Calculated properties

## OH-terminated amorphous SiO$_2$ (4.1 OH nm⁻²), reaction O-[C6H15Si]* + HfCp(NMe2)3 → O-Hf(C5H5)(NMe2)2* + [C6H15Si]NMe2 (HfCp(NMe2)3 = (cyclopentadienyl)tris(dimethylamido)hafnium) at a full inhibitor layer of butyl(dimethylamino)dimethylsilane (bound by SiMe2(nBu)(NMe2) + H* → SiC6H15* + C2H7N; 2.1 per nm²), 1.45 nm² cell, gas at 10 Pa
transition-state theory on ωB97M-V//r²SCAN+rVV10 results
remark: not checked against measurements; a higher saddle may lie on the way; from a constrained structure, not a true saddle; one patch of a glass that a learned potential made; the slab has a lower form; with estimated vibrations
common logarithm of the forward reaction rate coefficient (per second, from the adsorbed state) at 250 °C: -17.4

## dangling bond on an N atom bonded to two Si, near the Si$_4$O$_5$N$_2$–Si(001) interface, 3.7 Å into the amorphous Si4O5N2 from interface 2
HSE06 results
remark: one site in one model; one charge is only metastable; this method missed its lab check
E$_t$ − E$_v$ (0/-1), Si: -0.05 eV
E$_c$ − E(0/-1), Si: 1.17 eV
Fermi level above the amorphous Si$_4$O$_5$N$_2$ VBM at which charge states 0 and -1 have equal formation energy: 2.28 eV
E$_c$ − E(0/-1), amorphous Si$_4$O$_5$N$_2$: 3.72 eV

## hydroxylated h-La$_2$O$_3$(0001) with 10.0 OH nm⁻², reaction OH* + aniline → NHPh* + H2O, 1.20 nm² cell, gas at 10 Pa
transition-state theory on ωB97M-V//r²SCAN+rVV10 results
remark: not checked against measurements; the slab has a lower form; the surface has many forms, and lower ones may exist
E$_a$ for desorption of the gaseous product (Arrhenius, 250 °C): 1.24 eV
log10[k$_{des}$(product) (s⁻¹)] at 250 °C: 4.9

## uncovered (111) face of rhodium, Cl atom (bonded to Nb, and to Rh of the surface; one of 2 alike) of intact adsorbed NbCl5, coverage 1.01 per nm²
PBEsol ΔSCF on r²SCAN+rVV10 geometries results
remark: its lab check passed, but had no case like this; at best metastable, as a reacted form is lower
Cl 2p3/2 binding energy (referenced to the Fermi level, calibrated to one measured line): 198.62 eV